Calculated properties

With rev-vdW-DF2, we obtain for AlCl4/D0_23-ZrAl3(110) (Al-terminated) (remark: this method missed its lab check) a ΔE_f (vs. Al(s), HCl(g), H2(g)) of -6.63 eV. With ωB97M-V//r2SCAN+rVV10, we obtain for the reaction S-H* + AlMe3 → S-AlMe2* + CH4 (first ligand exchange) on zinc-blende ZnS(110), with one H2S for each top Zn, a third of them split into SH and H (1.22 nm² cell) (remark: r2SCAN+rVV10 missed its lab check on barriers; the reference surface relaxed to a lower form) an E_a (relative to the adsorbed state) of 0.41 eV, an E_TS relative to separated reactants of -0.59 eV and a reverse reaction barrier relative to the adsorbed product state of 2.19 eV. With transition-state theory with Eckart tunneling on r2SCAN-D4//ωB97X-D3(BJ), we obtain for the gas-phase reaction Ru(cyclo[CHCHCHCHN])(EtCp) + Si(NH2)4 → Ru(cyclo[CHCHCHCHN])(NHSi(NH2)3) + EtCpH (second reactant: a molecular model of an amino group; surface modeled: silicon nitride; EtCpH: 1-ethylcyclopentadiene) (remark: not checked against measurements; another of the model's groups binds in the highest saddle, which may lie too low) a log10 k_HPL at 100 °C (k in cm³/molecule/s) of -39.0, a log10 k_HPL at 200 °C (k in cm³/molecule/s) of -34.2, a log10 k_HPL at 300 °C (k in cm³/molecule/s) of -31.0 and a log10 k_HPL at 400 °C (k in cm³/molecule/s) of -28.7. Calculations on the aqueous cleavage of the Si-N bond of Si(NH2)F2-NHSiH3 (a cluster model of silicon nitride) by HF with HCl (3 further explicit waters, etchant at 1 mol/L, its parts already together, associative path) with r2SCAN-D4/SMD//B3LYP-D4 (remark: this method missed its lab check) yield a ΔG_RC relative to isolated reactants (T = 25 °C) of 6.5 kJ/mol, a Gibbs energy of activation Δ‡G for TS1 measured from the isolated reactants (formation of the Si-F bond, 25 °C) of 10.6 kJ/mol, a ΔG of the first intermediate (adduct) vs. separated reactants at 25 °C of -45.9 kJ/mol, a Gibbs energy ΔG at 25 °C of transition state 2 (2 hydrogen transfers) referenced to infinitely separated reactants of -39.5 kJ/mol, a Gibbs free energy of the second intermediate (adduct) relative to the separated reactants at 25 °C of -42.7 kJ/mol and a Gibbs energy ΔG at 25 °C of the third intermediate (an adduct) referenced to infinitely separated reactants of -110.2 kJ/mol. With PBEsol on r2SCAN geometries, we obtain for one impact of a neutral 50 eV Ar atom on p(2×1)-O/Mo(110) with O at 0.5 ML in 3-fold hollow sites (incident at 75° from the normal, on a line that passes 1.77 Å from O 1.1 Å above the top and 0.94 Å from O 1.1 Å above the top, slab at 0 K, at the moment of the greatest force on the projectile) (remark: not checked against measurements; one trajectory, not a mean) a potential energy relative to the slab at rest and the projectile at infinity of 4.56 eV. Calculations on the reaction SiH2I2* → SiH2I* + I* on Ru/Si-terminated CsCl-type RuSi(110) precovered with 12.3 F per nm² (0.97 nm² surface supercell) with RPBE//rev-vdW-DF2 (remark: the surface itself rearranges; the layer rearranges into a lower form than its reference; an adsorbed state may be short-lived; it may split as it lands; the layer has a lower arrangement that the search missed; counts from the reactant's rearranged layer; the top may be too high, as its layer is in a higher form than the reactant's; may include a further rebuilding of the surface; only an estimate, as no saddle converged; further bonds break past the saddle; the reactant is unbound in this method, so this means little) yield an activation barrier relative to the adsorbed reactant of 2.02 eV. With HSE06, we obtain for manganese at an interstitial site in alpha-Al2O3 [R-3c] (in the lowest-lying minimum on its diffusion path) (remark: a rival form or path lies close; the supercell may bias an open shell's anisotropy; not checked against measurements) a lowest diagonal component of the elastic dipole tensor in its principal axes, for charge state +1 and a Fermi level at the valence band edge (positive if it swells the crystal) of 10.1 eV, an elastic dipole tensor, middle principal component, q = +1, E_F at VBM, positive if the defect expands the lattice of 10.1 eV and a largest elastic dipole eigenvalue at charge +1, Fermi energy at the valence-band maximum (positive if the lattice expands) of 24.0 eV. Calculations on Mg on Al's site in Ti2AlN [P63/mmc] with PBEsol on r2SCAN geometries (remark: not checked against measurements) yield a Mg impurity formation energy, referenced to bulk Mg and bulk Al of 1.16 eV. Calculations on the etch step *TiF2 + HF(g) → *TiF2-F + H (on 1 F) (HF splitting its H-F bond; once the site has reacted with 2 HF) on adsorbate-free anatase TiO2(001) (surface unit cell of 1.28 nm²) with rev-vdW-DF2//r2SCAN+rVV10 (remark: not checked against measurements; a barrierless path may exist; a higher saddle may lie on the way; a lower path may exist; other bonds change too; the product isn't quite the equation's; the saddle may be that of another motion; the surface is metastable, as it has a lower form) yield a reverse activation barrier, E_a,rev of 1.15 eV. With r²SCAN, we obtain for Fe on Ga's site next to interstitial F in wurtzite GaN [P63mc] (net spin 4 μB at charge 0 and 5 μB at charge -1) (remark: the same atoms are lower as another defect; from an extrapolated curve; such barriers missed their lab check, and real ones can be far lower) a classical activation energy for hole capture at charge -1, from the CC diagram of 0.09 eV. Calculations on the band of the C-C stretch of CH3 bonded to C (one mode per cell) at the reacting site after the step O-MoCl4* + BEt3 → O-MoEtCl3* + BEt2Cl (earlier: MoCl5 binds at O-H and loses Cl as HCl) on SiO2(101) (α-cristobalite, 4.9 single silanols/nm²) (1.6 nm² supercell) with GGA-PBEsol (remark: the product may have lower forms) yield an average length of the stretching bonds of 1.521 Å. Calculations on an intermediate of the gas-phase ligand exchange WH2(O)Cl2 + BH3 → WH3(O)Cl + BH2Cl (singlet, with both the old and the new bonds) with ωB97X-D3(BJ) yield a d(B–Cl) for the bond formed by the reaction of 1.87 Å and a MBO(B–Cl) for the bond formed during the reaction of 0.93. Calculations on the reaction Mo(cyclo[CCHCHCHCH])(Cp)* → Mo(Cp)* + cyclo[CCHCHCHCH]* on Mo/Si-terminated tetragonal MoSi2(110) with harmonic transition-state theory on RPBE//rev-vdW-DF2 (remark: the saddle has no imaginary mode on a rigid slab) yield a log10 of the backward rate constant in site⁻¹ s⁻¹ at 300 °C and unit coverages of 6.9. Calculations on Ru_Si at the coincidence-site interface between C54 TiSi2(001) and 3C-SiC(111) terminated by Si (substituting on the most open Si site, one solute atom per 0.59 nm², matched at 3:7 surface cells, rotated by 10.7°, SiC strained by 1.6% and 1%, with a the shortest axis and c the longest) with r²SCAN (remark: not checked against measurements; an idealized interface, with no sites tried inside the SiC) yield a segregation energy relative to a substitutional site in bulk TiSi2 (negative = favorable segregation) of -3.40 eV. With BEEF-vdW on rescaled rev-vdW-DF2 geometries, we obtain for the Si-terminated ZrSi2(021) slab with Zn substituted at one Si site 0.4 Å below the surface (b > a > c) (remark: the same calculation in rev-vdW-DF2 missed its lab check on pure metals) a substitutional energy of Zn at the Si site (μ_Zn and μ_Si from the pure solids) of 0.34 eV and an E_seg (vs. equivalent site 5.3 Å deep, negative when this site is preferred) of -0.40 eV. With rev-vdW-DF2, we obtain for TiF4/F-covered γ-TiAl(110) (Al-terminated, 17.5 F/nm²) (1.37 nm² surface supercell) (remark: this method missed its lab check on clean surfaces; the surface itself rearranges; the layer rearranges into a lower form than its reference; an adsorbed state may be short-lived; the layer has a lower arrangement that the search missed; the search may have missed a lower arrangement of the layer; may include a further rebuilding of the surface) a chemisorption or physisorption energy (negative if bound) of -0.30 eV. With DD-PBE0 on HSE06 geometries, we obtain for a defect pair of an yttrium atom occupying an aluminum lattice site and a vacancy on the aluminum sublattice in wurtzite AlN (charge -1, spin 1, about Cs symmetry, nucleus: Al with 4 N at 1.78 to 1.92 Å, 3.14 Å from the atom with the most spin, mean of 2 alike) a ²⁷Al nuclear quadrupole coupling constant (NQCC) of -6.80 MHz and a ∫(ρ↑ − ρ↓) dV over the atom's Voronoi cell of 0.000 electrons. Calculations on *IrCl3 → *IrCl2 + *Cl on Ir(111) predosed with boron to 21.3 atoms nm⁻² (1.03 nm² surface supercell) with optB88-vdW//rev-vdW-DF2 (remark: the same calculation in rev-vdW-DF2 missed its lab check on clean surfaces' barriers; the barrier may be too high, as the path starts above the reactants' lowest state; the saddle has no imaginary mode on a rigid slab; the surface itself rearranges; the search may have missed a lower arrangement of the layer) yield a transition-state energy relative to the gas-phase reactant of -5.12 eV. Calculations on cobalt at an interstitial site in cubic Sc2O3 with DD-RSH-CAM (remark: a lower state may be missing; this method missed its lab check on levels) yield a full width at half maximum of the emission band at 300 K for hole capture at charge +1 of 0.70 eV. With r²SCAN, we obtain for an O atom (bonded to 2 In and 1 Ga; 3.16 Å from the defect) at interstitial H (charge +1; as a hydroxyl; nearest metals Zn at 2.4 Å, Zn at 2.5 Å, In at 2.6 Å, Ga at 2.6 Å and Ga at 2.8 Å) in non-crystalline In–Ga–Zn oxide with [In]:[Ga]:[Zn] = 4:1:1 (remark: such values missed their lab check; a learned potential made the glass) an oxygen-17 quadrupolar coupling C_Q of 5.13 MHz and a η_Q of 0.54. Calculations on a defect pair of a gold substitutional and sodium at an interstitial site in Si-I (charge -1, spin 1/2, about C1 symmetry, nucleus: Si with 4 Si at 2.35 to 2.36 Å, 3.83 Å from the atom with the most spin) with PBEsol on HSE06 geometries yield a ∫(ρ↑ − ρ↓) dV over the atom's Voronoi cell of 0.026 electrons. With r2SCAN on r2SCAN+rVV10 geometries, we obtain for intact adsorbed HCOOH on aminated monoclinic HfO2(001) slab with 3.8 NH2 and 3.8 OH per nm², both in bridge sites (θ = 0.95 nm⁻²) (remark: the surface is metastable, as it has a lower form; at best metastable, as a reacted form is lower) an adsorption-induced vacuum level shift ΔE_vac (relative to the surface without adsorbate) of -0.30 eV. Calculations on the Ir(111)/w-Al0.67Sc0.33N(0001)/Ir(111) capacitor in short circuit (8 cation planes thick, ordered alloy with zigzag chains of the rarer cation, fcc Ir strained to fit the film, abrupt single-domain model, polarized from bottom to top, with one N vacancy in the outermost layer at the top interface, one per 55 Å², neutral cell, planes counted from the interface that the polarization points away from) with r2SCAN+rVV10 (remark: not checked against measurements) yield an out-of-plane component of the cation–anion relative polar displacement for cation layer 7 of 0.46 Å and an out-of-plane component of the cation–anion relative polar displacement for cation layer 8 of 0.78 Å. With PBEsol on HSE06 geometries, we obtain for Ti on Si's site next to interstitial C in 4H-SiC [P63mc] (4H polytype, charge +1, spin 1/2, on the quasi-cubic site of Si, about Cs symmetry, nucleus: Si with 4 C at 1.84 to 1.89 Å, 3.26 Å from the atom with the most spin, mean of 2 alike) (remark: this charge is never the stable one; the isotropic part lacks core polarization) a ²⁹Si a_iso of -7.56 MHz and an A_dip(²⁹Si) (A∥ = A_iso + 2A_dip) of -0.72 MHz. With RPBE//rev-vdW-DF2, we obtain for the reaction 13/4 W(s) + Al(CH3)3(g) → 1/4 WAl4(s) + 3 WC(s) + 9/2 H2(g) (remark: this method missed its lab check, putting depositions too far uphill) an electronic energy change of the reaction, ΔE of 0.83 eV, a free energy of reaction, ΔG_r, at 200 °C and a partial pressure of 1 bar for each gas of -1.34 eV, a free energy of reaction, ΔG_r, at 300 °C and a partial pressure of 1 bar for each gas of -1.63 eV and a free energy of reaction, ΔG_r, at 400 °C and a partial pressure of 1 bar for each gas of -1.92 eV. Calculations on the reaction OH(surface) + HBr(g) → Br(surface) + H2O(g) on hydroxylated bixbyite Y2O3(111) [3.1 bridging OH nm⁻², 3.1 OH nm⁻² → Br] (surface unit cell of 1.94 nm²) with HSE06//r2SCAN+rVV10 (remark: not checked against measurements) yield a mean energy change of the reaction on going from zero to this coverage of -0.75 eV and a mean energy change of the reaction on going from 2.1 nm⁻² to this coverage of -0.23 eV. Calculations on Si-O cleavage by aqueous acetic acid in a SiF3-OSi(OH)3 cluster representing SiO2 (3 extra explicit H2O, [etchant] = 1 M, associative alternative to the lowest pathway found) with r2SCAN-D4/SMD//B3LYP-D4 (remark: this method missed its lab check) yield a free energy of activation ΔG_act (25 °C, max. rise from reactants or any prior minimum) of 48.1 kJ/mol. With r2SCAN+rVV10, we obtain for a (001)-oriented ferroelectric KNbO3 film (P4mm) sandwiched between short-circuited VN(001) electrodes (16 cation planes thick, ending in NbO2 below and KO above, rock-salt VN strained to fit the film, started as one domain, polarized toward the top interface, polarity named as it started, planes counted from the interface that the polarization points away from) (remark: not checked against measurements; the film split into two opposed domains, so its polarization and field are only means) a g(E_F) for cation layer 13 of 0.57 per eV per cation, a g(E_F) for cation layer 14 of 0.0048 per eV per cation, a g(E_F) for cation layer 15 of 0.34 per eV per cation and a g(E_F) for cation layer 16 of 0.021 per eV per cation. Calculations on an O atom (bonded to 1 In, 1 Ga and 1 Zn at 1.89 to 2.10 Å) in amorphous In-Ga-Zn oxide (In:Ga:Zn = 2:1:3) (defect-free, quenched sample 5) with r²SCAN (remark: such values missed their lab check; a learned potential made the glass) yield an oxygen-17 quadrupolar coupling C_Q of 5.21 MHz and a η_Q of 0.50. Calculations on the gas-phase dissociative electron attachment e⁻ + CoCp(thf) → Co(thf)⁻ (as loosely held pieces) + Cp (thf: tetrahydrofuran) with ωB97M-V//ωB97X-D3(BJ) (remark: not checked against measurements) yield a thermochemical onset at 0 K of 2.86 eV. With HSE06 on r2SCAN geometries, we obtain for an In atom (bonded to 5 O at 2.06 to 2.20 Å) in In-Ga-O in the amorphous phase (In:Ga at. ratio 1:1) (pristine, quenched model 7) (remark: such values missed their lab check, which had only other elements; a learned potential made the glass) an indium-115 quadrupolar coupling C_Q of 266 MHz. With HSE06 ΔSCF on r2SCAN+rVV10 geometries, we obtain for a surface Zr atom (bonded to 6 O, and to O and C of the adsorbate; 0.9 Å below the adsorbate-free surface's top heavy atom) beside intact adsorbed CO2 on clean monoclinic ZrO2(-111) surface (θ = 0.75 nm⁻²) (remark: its lab check passed, but had no case like this; less sure for a transition metal in a compound) a Zr 3d5/2 chemical shift referenced to the substrate's own Zr 3d5/2 line of 0.27 eV.